| Compound | Symmetry | Case | Method | Remark | Result | measured |
|---|---|---|---|---|---|---|
| PbZn₇O₈ | P3m1, #156 | - | r2SCAN | - | harmonic average of the effective mass of holes over crystal directions 2.612 mₑ | - |
| Sn₃Si₃N₈ | C2, #5 | [001] axis strained uniaxially by +1% | PBEsol | - | harmonic average of the effective mass of holes over crystal directions 1.443 mₑ; E_strain 0.494 meV per atom; tension-positive uniaxial stress 1.393 GPa | - |
| hexagonal diamond Si | - | sheared by +1.5% between the [112̄0] and [0001] axes | LDA | doubtful: the gap is so narrow that the bands may be inverted | harmonic average of the effective mass of holes over crystal directions 0.266 mₑ | unstrained Si (phase not stated): hole mass = 0.16 m_e (lowest hole mass) |
| zircon-type HfSiO₄ | - | [001] axis strained uniaxially by +0.5% | GLLB-SC | - | harmonic average of the effective mass of holes over crystal directions 2.878 mₑ | - |
| BiPbF₇ | P1̄, #2 | - | r2SCAN+rVV10 | - | harmonic average of the effective mass of holes over crystal directions 2.249 mₑ | - |
| C26H12S8 | P-1 | - | r2SCAN+D3(BJ) | doubtful | harmonic average of the effective mass of holes over crystal directions 1.123 mₑ | - |
| ScAgSe2 | P-3m1 | +0.75% biaxial strain in the (10-10) plane | r2SCAN | - | harmonic average of the effective mass of holes over crystal directions 0.304 mₑ; E_strain 0.790 meV per atom; average of the two in-plane principal stresses (tension taken as positive) 0.837 GPa | - |
| LaFAt₂ | R3m, #160 | - | r2SCAN+D3(BJ) | - | harmonic average of the effective mass of holes over crystal directions 0.557 mₑ; polycrystalline shear modulus in the Voigt-Reuss-Hill approximation 13.11 GPa; polycrystalline Young's modulus (Hill) 33.79 GPa; C11 73.50 GPa; C12 30.55 GPa | - |
| scheelite-type SrMoO₄ | I4₁/a, #88 | pressurized to 12 GPa | PBEsol | doubtful | harmonic average of the effective mass of holes over crystal directions 2.225 mₑ | - |
| CaMgSn₂O₆ | Pmn2₁, #31 | - | PBEsol | doubtful | harmonic average of the effective mass of holes over crystal directions 1.888 mₑ | - |
| Tl₂Li₂SeTe | P4mm, #99 | - | r2SCAN | doubtful: two programs disagree under PBEsol | harmonic average of the effective mass of holes over crystal directions 0.767 mₑ | - |
| YAuOS | Cmme | +2% biaxial strain in the (001) plane | PBEsol | doubtful | harmonic average of the effective mass of holes over crystal directions 0.347 mₑ | - |
| KNaCdSnS₄ | I4̄, #82 | sheared by +0.75% between the [100] and [001] axes | r2SCAN | - | harmonic average of the effective mass of holes over crystal directions 0.963 mₑ; E_strain 0.070 meV per atom; shearing stress (τ) 0.107 GPa | - |
| SrTlO₆Br | P312, #149 | - | MS2 | doubtful | harmonic average of the effective mass of holes over crystal directions 8.274 mₑ | - |
| Ge₃SiC₄ | P6̄m2, #187 | - | r2SCAN+rVV10 | - | harmonic average of the effective mass of holes over crystal directions 0.654 mₑ | - |
| C₂ClNO | P1̄, #2 | pressurized to 1 GPa | HSE06+D3 | doubtful | harmonic average of the effective mass of holes over crystal directions 4.564 mₑ | - |
| Ba₃SrTa₂O₉ | P6₃/m, #176 | ε_biax = +2.4% in the (0001) plane | r2SCAN | doubtful | harmonic average of the effective mass of holes over crystal directions 4.892 mₑ | - |
| Ba₂CdN₂ | I4/mmm, #139 | - | r2SCAN | doubtful | harmonic average of the effective mass of holes over crystal directions 0.712 mₑ | - |
| Zn₄STe₃ | P4̄3m, #215 | - | PBEsol+D3(BJ) | - | harmonic average of the effective mass of holes over crystal directions 0.217 mₑ | - |
| CdBH₅ | C2/c, #15 | - | GLLB-SC | doubtful | harmonic average of the effective mass of holes over crystal directions 1.231 mₑ | - |
| Pb₂ZrTiN₄ | P4mm, #99 | - | r2SCAN | - | harmonic average of the effective mass of holes over crystal directions 0.333 mₑ | - |
| C₁₂H₁₀P₂Te₂ | P1, #1 | pressurized to 6 GPa | rVV10 | doubtful: the gap is so narrow that the bands may be inverted | harmonic average of the effective mass of holes over crystal directions 0.467 mₑ | - |
| Ga₅PAs₃Sb | Imm2, #44 | - | r2SCAN+rVV10 | - | harmonic average of the effective mass of holes over crystal directions 0.130 mₑ | - |
| AsCl5 | C2/m | - | TASK | doubtful | harmonic average of the effective mass of holes over crystal directions 1.939 mₑ | - |
| Pb₂ZnS₃ | I4/mmm, #139 | - | EV93 | - | harmonic average of the effective mass of holes over crystal directions 0.541 mₑ | - |
| Al₂SnGeO₇ | Cm, #8 | - | r2SCAN | - | harmonic average of the effective mass of holes over crystal directions 2.663 mₑ | - |
| Ga₄AlAs₅ | I4̄, #82 | (001) plane strained biaxially by +1.5%, remaining dimensions unchanged | SCAN | - | harmonic average of the effective mass of holes over crystal directions 0.121 mₑ; E_strain 5.075 meV per atom; average of the two in-plane principal stresses (tension taken as positive) 2.408 GPa | - |
| SeF₆ | Im3̄m, #229 | pressurized to 6 GPa | HSE06+D3 | doubtful | harmonic average of the effective mass of holes over crystal directions 4.625 mₑ | - |
| Pb₂ZnMoO₆ | I4/m, #87 | - | r2SCAN | doubtful | harmonic average of the effective mass of holes over crystal directions 0.600 mₑ | - |
| KHTeO₃ | P1̄, #2 | - | SCAN | - | harmonic average of the effective mass of holes over crystal directions 2.893 mₑ | - |
| BaSe2S | P-421m | - | r2SCAN+D4 | - | harmonic average of the effective mass of holes over crystal directions 0.955 mₑ | - |
| K₄InBrCl₄ | Cm, #8 | ε_biax = -2.4% in the (001) plane | AM05 | - | harmonic average of the effective mass of holes over crystal directions 0.829 mₑ | - |